Simulation summary

compound & symmetry & method & remark & result \\
\hline
K2HfH2F4 & Amm2 & DFT (PBEsol) & - & shear modulus (Hill average) 29.89 GPa; Young's modulus (Hill average) 75.89 GPa; highest zone-centre vibration of the computed cell 1252 cm⁻¹; Poisson's ratio (Hill average) 0.269; longitudinal speed of sound in a polycrystal 4.444 km/s; transverse speed of sound in a polycrystal 2.496 km/s \\
Co7Cu3 & P-6m2 & EAM (force field) & - & shear modulus (Hill average) 63.30 GPa; Young's modulus (Hill average) 167.6 GPa; elastic constant C11 247.2 GPa; elastic constant C12 134.8 GPa; elastic constant C13 90.11 GPa; elastic constant C33 299.3 GPa \\
Pb2CdSnTe4 & R3m & MACE-MPA-0 (machine-learned potential) & - & shear modulus (Hill average) 14.40 GPa; Young's modulus (Hill average) 38.58 GPa; elastic constant C11 56.98 GPa; elastic constant C12 32.51 GPa; elastic constant C13 30.64 GPa; elastic constant C33 59.98 GPa \\
PtAuAl2 & P21/c & PET-OMat-S (machine-learned potential) & - & shear modulus (Hill average) 35.72 GPa; Young's modulus (Hill average) 97.35 GPa; highest zone-centre vibration of the computed cell 348.7 cm⁻¹; Poisson's ratio (Hill average) 0.363; longitudinal speed of sound in a polycrystal 3.883 km/s; transverse speed of sound in a polycrystal 1.802 km/s \\
Mg4Au5Cu & P4/mmm & PET-OMat-S (machine-learned potential) & - & shear modulus (Hill average) 30.09 GPa; Young's modulus (Hill average) 80.94 GPa; elastic constant C11 104.6 GPa; elastic constant C12 78.71 GPa; elastic constant C13 77.26 GPa; elastic constant C33 108.7 GPa \\
MgHgZn2Se4 & I-4 & hybrid DFT (HSE06) & - & shear modulus (Hill average) 21.95 GPa; Young's modulus (Hill average) 58.17 GPa; elastic constant C11 74.36 GPa; elastic constant C12 46.98 GPa; elastic constant C13 46.32 GPa; elastic constant C33 71.08 GPa \\
ordered Zn0.625Hg0.375Se0.5Te0.5 & Cm & PET-OMAD-S+D3(BJ) (machine-learned potential) & - & shear modulus (Hill average) 17.71 GPa; Young's modulus (Hill average) 46.99 GPa; highest zone-centre vibration of the computed cell 225.5 cm⁻¹; energy of mixing from Zn2SeTe and Hg2SeTe in the P3m1 structure 12.21 meV/atom; Poisson's ratio (Hill average) 0.327; longitudinal speed of sound in a polycrystal 3.151 km/s \\
TaMo6 & R-3 & PET-OMat-S (machine-learned potential) & - & shear modulus (Hill average) 102.8 GPa; Young's modulus (Hill average) 270.0 GPa; elastic constant C11 375.3 GPa; elastic constant C12 169.0 GPa; elastic constant C13 184.8 GPa; elastic constant C33 348.6 GPa \\
Pt4AuCu & P4/mmm & PET-OMat-S (machine-learned potential) & - & shear modulus (Hill average) 49.91 GPa; Young's modulus (Hill average) 138.3 GPa; elastic constant C11 318.0 GPa; elastic constant C12 134.0 GPa; elastic constant C13 170.6 GPa; elastic constant C33 229.6 GPa \\
Zr5Sc3Fe2Co6 & C2 & MACE-MPA-0 (machine-learned potential) & - & shear modulus (Hill average) 50.34 GPa; Young's modulus (Hill average) 133.0 GPa; highest zone-centre vibration of the computed cell 231.6 cm⁻¹; energy of mixing from Sc4FeCo3 and Zr4FeCo3 in the I4/mmm structure -27.63 meV/atom; Poisson's ratio (Hill average) 0.321; longitudinal speed of sound in a polycrystal 5.253 km/s \\
Cu3AgHg2Sn2Te8 & C2 & PET-MAD-S 1.6 (machine-learned potential) & - & shear modulus (Hill average) 16.34 GPa; Young's modulus (Hill average) 43.78 GPa; highest zone-centre vibration of the computed cell 182.4 cm⁻¹; energy of mixing from Cu2HgSnTe4 and Ag2HgSnTe4 in the I-42m structure 1.698 meV/atom; Poisson's ratio (Hill average) 0.340; longitudinal speed of sound in a polycrystal 3.222 km/s \\
CsKAcBiTe4 & P2/m & MACE-MPA-0 (machine-learned potential) & - & shear modulus (Hill average) 12.64 GPa; Young's modulus (Hill average) 32.27 GPa; highest zone-centre vibration of the computed cell 129.8 cm⁻¹; energy of mixing from K2AcBiTe4 and Cs2AcBiTe4 in the P2/m structure 20.33 meV/atom; Poisson's ratio (Hill average) 0.277; longitudinal speed of sound in a polycrystal 2.748 km/s \\
Hf3Fe2Cu & P4/mmm & SevenNet-0 (machine-learned potential) & - & shear modulus (Hill average) 13.58 GPa; Young's modulus (Hill average) 39.49 GPa; elastic constant C11 185.1 GPa; elastic constant C12 129.5 GPa; elastic constant C13 123.9 GPa; elastic constant C33 167.1 GPa \\
K2VCl3F & Immm & DFT (PBEsol) & not the ground state & shear modulus (Hill average) 14.96 GPa; Young's modulus (Hill average) 38.92 GPa; largest spin moment on one atom 2.281 μB; Poisson's ratio (Hill average) 0.301; longitudinal speed of sound in a polycrystal 4.437 km/s; transverse speed of sound in a polycrystal 2.367 km/s \\
In4GaAlSb6 & C2 & MACE-MPA-0 (machine-learned potential) & - & shear modulus (Hill average) 16.29 GPa; Young's modulus (Hill average) 43.95 GPa; Poisson's ratio (Hill average) 0.349 \\
In3GaSc2P6 & C222 & PET-OMAD-S (machine-learned potential) & - & shear modulus (Hill average) 18.73 GPa; Young's modulus (Hill average) 51.46 GPa; highest zone-centre vibration of the computed cell 370.2 cm⁻¹; Poisson's ratio (Hill average) 0.373; longitudinal speed of sound in a polycrystal 4.882 km/s; transverse speed of sound in a polycrystal 2.195 km/s \\
Pd5Au4Ag2 & P-1 & EAM (force field) & - & shear modulus (Hill average) 37.17 GPa; Young's modulus (Hill average) 103.7 GPa; Poisson's ratio (Hill average) 0.395; longitudinal speed of sound in a polycrystal 3.830 km/s; transverse speed of sound in a polycrystal 1.594 km/s; elastic Debye temperature 213.8 K \\
caesium auride oxide & P63/mmc & DFT (r2SCAN) & - & shear modulus (Hill average) 3.33 GPa; Young's modulus (Hill average) 9.09 GPa; elastic constant C11 21.92 GPa; elastic constant C12 7.19 GPa; elastic constant C13 3.47 GPa; elastic constant C33 28.04 GPa \\
Ti6Ni7 & R-3m & PET-OMat-S (machine-learned potential) & - & shear modulus (Hill average) 74.57 GPa; Young's modulus (Hill average) 193.0 GPa; elastic constant C11 283.4 GPa; elastic constant C12 113.8 GPa; elastic constant C13 86.00 GPa; elastic constant C33 271.9 GPa \\
NaPbIrH6 & F-43m & MACE-MPA-0 (machine-learned potential) & - & shear modulus (Hill average) 13.65 GPa; Young's modulus (Hill average) 37.58 GPa; elastic constant C11 76.62 GPa; elastic constant C12 37.59 GPa; elastic constant C44 10.71 GPa; Poisson's ratio (Hill average) 0.376 \\
Ir4Co & I4/m & SevenNet-l3i5 (machine-learned potential) & - & shear modulus (Hill average) 114.2 GPa; Young's modulus (Hill average) 305.5 GPa; elastic constant C11 441.5 GPa; elastic constant C12 239.3 GPa; elastic constant C13 268.8 GPa; elastic constant C33 384.4 GPa \\
BaZnSe2 & Pnma & DFT (PBEsol) & - & shear modulus (Hill average) 17.65 GPa; Young's modulus (Hill average) 46.14 GPa; Poisson's ratio (Hill average) 0.307; longitudinal speed of sound in a polycrystal 3.467 km/s; transverse speed of sound in a polycrystal 1.830 km/s \\
VW2CN2 & P-6m2 & MACE-MPA-0 (machine-learned potential) & - & shear modulus (Hill average) 135.4 GPa; Young's modulus (Hill average) 358.2 GPa; elastic constant C11 540.0 GPa; elastic constant C12 246.3 GPa; elastic constant C13 214.0 GPa; elastic constant C33 614.7 GPa \\
Ti2SiGe3 & Pm & PET-OMat-S (machine-learned potential) & - & shear modulus (Hill average) 63.50 GPa; Young's modulus (Hill average) 158.6 GPa; energy of mixing from TiSi2 and TiGe2 in the Cmcm structure 14.13 meV/atom; Poisson's ratio (Hill average) 0.248; longitudinal speed of sound in a polycrystal 5.649 km/s; transverse speed of sound in a polycrystal 3.268 km/s \\